Computed values

Calculations on FrMnAlF6 in Imma with r²SCAN+U yield a net magnetization of 0.00 μB/atom. With r²SCAN+U shifted to the HSE06 gap, we obtain for Na2GaCrF8 in Cmmm a direct absorption onset at α = 1 μm⁻¹ of 7.48 eV, a calculated absorption threshold measured from the band-gap energy of 2.26 eV, a direct absorption onset at α = 10 μm⁻¹ of 7.66 eV, a direct absorption coefficient at 589 nm of 0.00 per μm and an ideal solar cell efficiency for a 0.5 μm thick absorber with direct absorption only of 0.0 %. Calculations on dolomite-type SrMg(CO3)2 with r²SCAN yield an elastic stiffness constant C11 of 197 GPa, an elastic stiffness constant C12 of 69.0 GPa, an elastic stiffness constant C13 of 58.2 GPa, an elastic stiffness constant C33 of 96.5 GPa, an elastic stiffness constant C44 of 31.8 GPa and an elastic stiffness constant C14 of 18.0 GPa. Calculations on NaPu2F7 in R-3m with r²SCAN yield an electron DOS effective mass of 48 m_0, an effective density of states in the conduction band at 300 K of 8.3e+21 cm^-3, an energy separation to the next conduction band of the same spin of 0.00 eV, a hole effective mass of 38 m_0, a hole density-of-states effective mass of 30 m_0 and an effective density of states in the valence band at 300 K of 4.1e+21 cm^-3. Calculations on Zn2InF8 in P-1 with r²SCAN+rVV10 yield an EFG V_zz (Zn) of 2.81 ×10²¹ V/m², a (V_xx − V_yy)/V_zz at the Zn site of 0.97, a Zn quadrupolar coupling constant C_Q (absolute value) of 8.28 MHz, a highest zero-field quadrupole resonance frequency of the Zn nuclei of 2.20 MHz, an EFG V_zz (In) of -5.97 ×10²¹ V/m² and a (V_xx − V_yy)/V_zz at the In site of 0.96. With r²SCAN, we obtain for CrFe2Pd9 in P4/mmm a local magnetic moment on Cr of -3.47 μ_B and a local magnetic moment on Fe of 3.54 μ_B. Calculations on Sc3RuZn8 in R3m with r²SCAN (remark: metallic, and in good metals electrons carry most of the heat) yield a Pugh's ratio B/G of 1.55, a v_l of 5.30 km s⁻¹, a transverse acoustic velocity of 3.12 km s⁻¹, a mean sound speed of 3.46 km s⁻¹, a T_Debye of 413 K and a minimum phonon thermal conductivity of 1.0 W/mK. With r²SCAN shifted to the HSE06 gap, we obtain for Rb2KF6 in Pm a calculated absorption threshold measured from the band-gap energy of 0.04 eV, a direct absorption onset at α = 10 μm⁻¹ of 4.01 eV, a direct absorption coefficient at 589 nm of 0.00 per μm and an ideal solar cell efficiency for a 0.5 μm thick absorber with direct absorption only of 0.0 %. With r²SCAN+U, we obtain for ZnNiHfO4 in Imma a m_e* along c of 0.38 m_0, an electron mass parallel to the a-axis of 0.38 m_0 and a b-axis electron effective mass of 0.42 m_0. With r²SCAN, we obtain for Ni2ZrGe in Cmcm a PDOS(E_F) of nickel 3d orbitals per eV per atom of Ni of 0.59, a PDOS(E_F) of zirconium 4d orbitals per eV per atom of Zr of 0.66, a PDOS(E_F) of germanium 4s orbitals per eV per atom of Ge of 0.015 and a PDOS(E_F) of germanium 4p orbitals per eV per atom of Ge of 0.41. With HSE06, we obtain for FeAs4 in C2/c a calculated smallest valence-to-conduction band separation at the same k-point of 1.53 eV and a calculated electronic band gap E_g with SOC included of 1.36 eV. With HSE06, we obtain for SrMgSbF in P4/nmm a calculated band gap of 1.68 eV. With r²SCAN, we obtain for HfTi2Pd2 in I4/mmm a L* of 84, a color coordinate a* of -6, a CIE 1976 b* coordinate of 8 and a C* of 10. Calculations on spinel Y2MgTe4 with r²SCAN+rVV10 yield an energy spacing of the two uppermost valence bands of 0.00 eV. Calculations on KS2F9 in P-1 with r²SCAN+rVV10 yield an electron effective mass of 31.00 m_0. With r²SCAN, we obtain for AuSn2P in R-3m (remark: metallic, and in good metals electrons carry most of the heat) a Pugh's ratio B/G of 2.06, a v_l of 3.84 km s⁻¹, a transverse acoustic velocity of 2.09 km s⁻¹, a mean sound speed of 2.33 km s⁻¹, a T_Debye of 247 K and a minimum phonon thermal conductivity of 0.57 W/mK.